Simulation summary

Crystal, Space group, System, Theory, Remark, Static relative permittivity
trigonal HfTi₂SiC₄, "P3m1, no. 156", (0001) in-plane biaxial strain of +0.8%, r2SCAN, doubtful, 22.7
tetragonal BeZn₂S₂Se, "I4̄m2, no. 119", -, SOGGA, -, 9.0
FrScSe2, P63/mmc, -, r2SCAN, -, 14.6
hexagonal cesium iridium selenide CsIrSe₂, "P6₃/mmc, no. 194", constrained to the CsIrS₂ lattice, SOGGA11, doubtful, 12.3
ZnTiF6, Fm-3m, +1.5% biaxial strain in the (001) plane, PBEsol, -, 9.7
cubic beryllium sulfide, "F4̄3m, no. 216", constrained to the BeSe lattice, PBEsol, -, 8.6
trigonal Cs₃Br₂I, "P3̄m1, no. 164", -, PBEsol, -, 5.7
rhombohedral magnesium selenide, "R3m, no. 160", uniaxially strained by +3% along [11̄00], r2SCAN, -, 6.8